Simulation summary

Calculations on Sn substituting for Pd in Pd2In3 in P-3m1 (8.33% Sn) with DFT (r2SCAN) yield a lattice constant a of 4.622 Å, a lattice constant c of 5.559 Å, a mean distance from the doped site to its 11 nearest neighbours of 3.010 Å and a change in volume per atom of 3.016 %.

Calculations on Ti2Mn3Te4 in Cm with DFT (PBEsol) (remark: doubtful) yield a mean distance from Ti to its 7 nearest neighbours of 2.756 Å and a mean distance from Mn to its 7 nearest neighbours of 2.722 Å.

Calculations on GaIn<sub>2</sub>Hg<sub>3</sub>Te<sub>3</sub>I<sub>3</sub> in P31m with HSE06+D3(BJ) yield an electron effective mass of 0.13 electron masses.

Calculations on the (10-10) face of Al<sub>2</sub>GaScO<sub>6</sub> in P-3m1 (5.4 Å thick film) with DFT (r2SCAN) yield a computed band gap of 2.81 eV.

With HISS, we obtain for Cr at the Mn position (Cr_Mn) in a sheet of CaMnCl4 (1-in-6 replacement) an ionization energy of 7.91 eV.

With DFT-LDA, we obtain for oxygen replacing fluorine in cubic perovskite FeKF<sub>3</sub> (16.7% O-doped) a density of states within about 0.4 eV of the Fermi level of 0.472 states/eV per atom, a spin polarisation near the Fermi level of -88.61 %, a net spin moment of the cell of 8.956 μB and a largest spin moment on one atom of 4.006 μB.

Calculations on As substituting for Ge (next to 2 Ge and 2 Si) in Sn2Ge3Si7 in Cm (1 in 9) with vdW-DF3-opt2 yield a computed gap between filled and empty levels of 0.000 eV.

Calculations on the (100) face of ordered InAs<sub>0.4</sub>Sb<sub>0.6</sub> in Imm2 (9.0 Å thick film) with DFT (r2SCAN) yield an ionization energy of 4.92 eV.

With DFT (r2SCAN), we obtain for lithium replacing silver (next to 8 Ag, 2 In and 2 Sb) in InAg<sub>6</sub>Sb in P4/mmm (1/24 substitution) a substitution energy of -0.76 eV.

Calculations on tin replacing aluminum in AlCu<sub>3</sub>Ni<sub>4</sub> in Pmm2 (1/4 substitution) with DFT (r2SCAN) yield a substitution energy of 1.85 eV.

Calculations on the (10-10) face of GaPd<sub>2</sub>La in P6<sub>3</sub>/mmc (3.8 Å thick film) with MACE-MPA-0 (machine-learned potential) yield a surface energy of 1.26 J/m².

With DFT (r2SCAN), we obtain for niobium replacing zirconium (16-fold site) in GaCoZr<sub>2</sub> in P2<sub>1</sub>/m (1/16 substitution) a density of states within about 0.4 eV of the Fermi level of 0.779 states/eV per atom.

With hybrid DFT (HSE06), we obtain for the (11-20) face of Pb<sub>4</sub>MgS<sub>2</sub>Se<sub>3</sub> in R3m (4.2 Å thick film) (remark: doubtful: the cells may differ in a second way, such as a distortion that only some of them made, so their differences needn't come from the stated change) a mean distance to the nearest neighbour of 2.681 Å, a distance between the film's outermost nuclei of 2.115 Å and a shortest distance between two atoms of 2.504 Å.

Calculations on a neutral tin-on-silver antisite (site 1 of 2) in SnInAg<sub>6</sub> in P-6m2 (vs. pure elements, 24 atoms/cell) with r2SCAN+D3(BJ)-ATM+SOC (remark: doubtful) yield a formation energy of 0.75 eV.

With DFT (r2SCAN), we obtain for a (101) surface slab of RuNb<sub>8</sub> (~9 Å thick ({310} of the parent cubic lattice), outermost Nb replaced by Ta) a work function of 3.79 eV.

Calculations on the (101) surface of Zr5Ga3 in I4/mcm (9.5 Å film) with DFT (r2SCAN) yield a surface energy of 1.74 J/m².

With DFT (r2SCAN), we obtain for silver replacing zinc in orthorhombic ZnGeN<sub>2</sub> in Pna2<sub>1</sub> (1/8 substitution) a net spin moment of the cell of 1 μB and a largest spin moment on one atom of 0.257 μB.

With DFT (PBEsol), we obtain for Co<sub>3</sub>Rh<sub>2</sub> in R-3m a lowest optical phonon at the zone centre (negative if imaginary) of 78.90 cm⁻¹.

Calculations on LaCu3P2 in C2/m with MACE-MPA-0 (machine-learned potential) yield a bulk modulus of 97 GPa.

With DFT-LDA, we obtain for a neutral oxygen vacancy defect (site 1 of 2) in La<sub>2</sub>RbCsO<sub>4</sub> in P-6m2 (vs. pure elements, 32 atoms/cell) (remark: doubtful: it includes the strain energy of another functional's geometry) a formation energy of 6.52 eV.

With MS0, we obtain for Sc<sub>6</sub>GeTe<sub>5</sub> in C2/m (remark: doubtful: it includes the strain energy of another functional's geometry) a formation energy of -1.17 eV per atom.

With DFT (r2SCAN), we obtain for a neutral titanium vacancy defect (15-fold site) in Ga<sub>3</sub>Nb<sub>3</sub>Ti<sub>7</sub>Sb<sub>3</sub> in P-62m (32-atom supercell) a mean outward shift of the defect site's first shell of neighbours of 0.017 Å and a largest shift of a host atom of 0.328 Å.

With DFT (r2SCAN), we obtain for the (001) face of WRh<sub>2</sub>O<sub>6</sub> in P4<sub>2</sub>/mnm (4.5 Å thick film) a work function of 4.85 eV.

Calculations on the (110) face of Cu<sub>2</sub>PtFe in P4mm (7.6 Å thick film) with DFT (PBEsol) yield a surface energy of 2.14 J/m².

With HLE17, we obtain for ZnMoF6 in C2/m a largest spin moment on one atom of 1.799 μB.

With r2SCAN+rVV10, we obtain for the (11-20) face of GaCu<sub>2</sub>NiSc<sub>4</sub> in R-3m (4.5 Å thick film) a surface energy of 1.51 J/m².

Calculations on Ni<sub>2</sub>BaSi in P6<sub>3</sub>/mmc with HSE12 yield a computed band gap of 0.00 eV.

With DFT (r2SCAN), we obtain for the (100) face of NbTaHf<sub>2</sub>O<sub>8</sub> in Cmm2 (10.2 Å thick film) (remark: doubtful: a label or description may not fit the structure that was computed) a density of states within about 0.2 eV of the Fermi level of 0.349 states/eV per atom.

With DFT (PBEsol), we obtain for a neutral Rh-on-Mg antisite (13-fold site) in Mg6RhAg in I4/mmm (72-atom cell) a density of states within about 0.4 eV of the Fermi level of 0.373 states/eV per atom.

With SevenNet-l3i5 (machine-learned potential), we obtain for Ga<sub>3</sub>In<sub>4</sub>Zn<sub>4</sub>Ge in P1 a volume of 20.8 Å³ per atom.

With PET-OMat-S (machine-learned potential), we obtain for KGeTe<sub>3</sub> in P-1 (remark: without LO-TO splitting) a highest zone-center phonon of 226 cm⁻¹.

Calculations on Hf substituting for Ca (11-fold site) in Ca2CuGe2 in C2/m (1 in 12) with r2SCAN+D3(BJ)-ATM yield a density of states within about 0.4 eV of the Fermi level of 0.257 states/eV per atom.